r2SCAN on HSE06 geometries predicts that the S-Nb pair (S(O)–Nb(Hf)) in monoclinic HfO2 (charge -1, spin 1, on the O site with 3 Hf at a mean 2.08 Å, about C1 symmetry, nucleus: Nb with 6 O at 2.16 to 2.25 Å and 1 S at 2.34 Å, part of the defect and with the most spin) (remark: transition-metal guests' couplings missed their lab check; the orbital term is left out, and may be large; in a test radical the isotropic part was over 25% off the all-electron value) has an anisotropic hyperfine constant b of ⁹³Nb (A∥ = a + 2b) of 22.2 MHz.
ωB97M-V//r2SCAN+rVV10 gives the etch step (*O)3Si(OH) + HF(g) + H2O(g) → (*O)2SiF(OH) + *OH + H2O(g) (HF breaking the Si-O back bond, with H2O as the proton's relay) on amorphous SiO2 with 4.1 OH per nm² (at a site where one Si atom starts bonded to O at 1.60, O at 1.63, O at 1.64, O at 1.64 Å, 1.45 nm² cell) (remark: r2SCAN+rVV10 missed its lab check on barriers; a higher saddle may lie on the way; one patch of a glass that a learned potential made; one site of one small amorphous model; the surface is metastable, as it has a lower form) an intrinsic barrier from the adsorbed state of 1.00 eV, a saddle-point energy relative to the separated reactants of -0.22 eV and an Ea,rev (from the adsorbed products) of 0.42 eV.